{"compound": "Rh2PdInB", "space_group": "P4/mmm", "method": "r²SCAN", "remark": "metallic, and in good metals electrons carry most of the heat", "Pugh ratio (K/G)": 2.49, "longitudinal sound velocity [km s⁻¹]": 5.42, "shear wave velocity [km s⁻¹]": 2.77, "average sound speed v_avg [km s⁻¹]": 3.10, "θ_D [K]": 382, "κ_ph,min [W m⁻¹ K⁻¹]": 1.0}
{"compound": "cubic Rh1 Ru1 Sc1 Si1", "space_group": "F-43m", "method": "r²SCAN", "remark": "metallic, and in good metals electrons carry most of the heat", "Pugh ratio (K/G)": 1.96, "longitudinal sound velocity [km s⁻¹]": 6.61, "shear wave velocity [km s⁻¹]": 3.65, "average sound speed v_avg [km s⁻¹]": 4.06, "θ_D [K]": 501, "κ_ph,min [W m⁻¹ K⁻¹]": 1.3}